{"compound": "ilmenite CdSnO3(11-20) surface", "system": "5.5 Å thick film", "method": "AM05", "remark": "doubtful: it includes the strain energy of another functional's geometry", "surface formation energy [J m⁻²]": 1.05}
{"compound": "Cu", "space_group": "Fm-3m", "system": "(111) surface, 4.1 Å film", "method": "MEAM (force field)", "surface formation energy [J m⁻²]": 1.15, "lab value": "Cu (Fm-3m): mean surface energy = 1.65 J/m²"}
{"compound": "NbWCr2N2", "space_group": "P4/nmm", "system": "(100) surface, 6.0 Å film", "method": "PBE", "remark": "doubtful", "surface formation energy [J m⁻²]": 2.79}
{"compound": "Ni3In2Bi2", "space_group": "C2/m", "system": "(001) surface, 15.4 Å film", "method": "PET-OMat-S (machine-learned potential)", "surface formation energy [J m⁻²]": 0.68}
{"compound": "L12 Pd3Fe(111) surface", "system": "11.0 Å thick film", "method": "PBE", "remark": "doubtful: it includes the strain energy of another functional's geometry", "surface formation energy [J m⁻²]": 1.56}
{"compound": "CoAg(11-20) surface", "space_group": "R-3m", "system": "5.4 Å thick film", "method": "EAM (force field)", "surface formation energy [J m⁻²]": 1.34}
{"compound": "CdZn4Te5(100) surface", "space_group": "I-4m2", "system": "4.4 Å thick film", "method": "PBE", "surface formation energy [J m⁻²]": 0.18}
{"compound": "BiCuSeO(100) surface", "space_group": "P4/nmm", "system": "7.9 Å thick film", "method": "PBE", "surface formation energy [J m⁻²]": 0.35}
{"compound": "η-AuSn4(110) surface", "space_group": "Ccce", "system": "11.6 Å thick film", "method": "PBEsol", "remark": "doubtful: it includes the strain energy of another functional's geometry", "surface formation energy [J m⁻²]": 0.56}
{"compound": "Cu2O(111) surface", "space_group": "Pn-3m", "system": "7.2 Å thick film", "method": "MACE-MPA-0 (machine-learned potential)", "surface formation energy [J m⁻²]": 0.79}
{"compound": "wurtzite GaAs", "space_group": "P63mc", "system": "(11-20) surface, 6.0 Å film", "method": "PBEsol", "surface formation energy [J m⁻²]": 0.65, "lab value": "GaAs (zinc-blende, F-43m): surface energy = 0.86 J/m² ((110) face)"}
{"compound": "TiWRuCu", "space_group": "P4mm", "system": "(110) surface, 6.6 Å film", "method": "r2SCAN", "remark": "doubtful: it includes the strain energy of another functional's geometry", "surface formation energy [J m⁻²]": 2.43}
{"compound": "LiTaO3(100) surface", "space_group": "Cmcm", "system": "9.9 Å thick film", "method": "PBEsol", "surface formation energy [J m⁻²]": 0.20}
{"compound": "Heusler ScCu2In(110) surface", "system": "4.5 Å thick film", "method": "MACE-MPA-0 (machine-learned potential)", "surface formation energy [J m⁻²]": 1.09}
{"compound": "SrBaH4(101) surface", "space_group": "P4/mmm", "system": "3.5 Å thick film", "method": "PET-OMat-S (machine-learned potential)", "surface formation energy [J m⁻²]": 0.30}
{"compound": "A-type Y2O3(0001) surface", "system": "11.8 Å thick film", "method": "r2SCAN", "remark": "doubtful: it includes the strain energy of another functional's geometry", "surface formation energy [J m⁻²]": 0.95, "lab value": "Y2O3 (cubic, Ia-3): mean surface energy = 1.66 J/m² (surface enthalpy)"}
{"compound": "In2PBr", "space_group": "Pmn21", "system": "(100) surface, 8.3 Å film", "method": "r2SCAN", "remark": "doubtful: it includes the strain energy of another functional's geometry", "surface formation energy [J m⁻²]": 0.11}
{"compound": "ScZrCu2(110) surface", "space_group": "P4/mmm", "system": "4.5 Å thick film", "method": "PBEsol", "surface formation energy [J m⁻²]": 1.57}
{"compound": "YAl2Si2", "space_group": "P-3m1", "system": "(11-20) surface, 6.3 Å film", "method": "r2SCAN+SOC", "remark": "doubtful: it includes the strain energy of another functional's geometry", "surface formation energy [J m⁻²]": 1.14}
{"compound": "TiAl2(010) surface", "space_group": "Cmmm", "system": "12.2 Å thick film", "method": "EAM (force field)", "surface formation energy [J m⁻²]": 1.09}
{"compound": "CsLaSi4(110) surface", "space_group": "C222_1", "system": "6.7 Å thick film", "method": "PBE", "remark": "doubtful: it includes the strain energy of another functional's geometry", "surface formation energy [J m⁻²]": 0.07}
{"compound": "rock-salt BaSe(001) surface", "space_group": "Fm-3m", "system": "9.9 Å thick film", "method": "WC", "remark": "doubtful: it includes the strain energy of another functional's geometry", "surface formation energy [J m⁻²]": 0.33}
{"compound": "TaSiC2(10-10) surface", "space_group": "P6_3mc", "system": "8.3 Å thick film", "method": "PBE", "remark": "doubtful: it includes the strain energy of another functional's geometry", "surface formation energy [J m⁻²]": 1.69}
{"compound": "FeCoNi", "space_group": "P2/m", "system": "(001) surface, 18.2 Å film", "method": "PBE", "surface formation energy [J m⁻²]": 2.35}
{"compound": "C16 Zr2Ni(101) surface", "system": "10.2 Å thick film", "method": "PBE", "surface formation energy [J m⁻²]": 1.75}
{"compound": "Ga2CO(11-20) surface", "space_group": "P3m1", "system": "8.3 Å thick film", "method": "PBE+D3", "remark": "doubtful: it includes the strain energy of another functional's geometry", "surface formation energy [J m⁻²]": 1.53}
{"compound": "monoclinic ZrO2(010) surface", "system": "7.8 Å thick film", "method": "rigid-ion Morse (force field)", "surface formation energy [J m⁻²]": 3.82, "lab value": "ZrO2 (monoclinic, P21/c): mean surface energy = 3.4 J/m² (surface enthalpy, anhydrous surface, averaged over facets, calorimetry on nanoparticles)"}
{"compound": "Ti2CN(110) surface", "space_group": "P4/mmm", "system": "8.5 Å thick film", "method": "PBE", "surface formation energy [J m⁻²]": 1.42}
{"compound": "LaLuO3(11-20) surface", "space_group": "P3m1", "system": "7.5 Å thick film", "method": "PBE+D3(BJ)", "remark": "doubtful: it includes the strain energy of another functional's geometry", "surface formation energy [J m⁻²]": 1.26}
{"compound": "cristobalite-type GeO2(100) surface", "space_group": "P4_12_12", "system": "9.9 Å thick film", "method": "PBEsol", "surface formation energy [J m⁻²]": 0.48}
{"compound": "4H-Ag(0001) surface", "system": "16.4 Å thick film", "method": "EAM (force field)", "surface formation energy [J m⁻²]": 0.62, "lab value": "Ag (Fm-3m): mean surface energy = 1.14 J/m²"}
{"compound": "Cs2SnBrCl5(100) surface", "space_group": "I4mm", "system": "7.4 Å thick film", "method": "PET-OMat-S (machine-learned potential)", "surface formation energy [J m⁻²]": 0.06}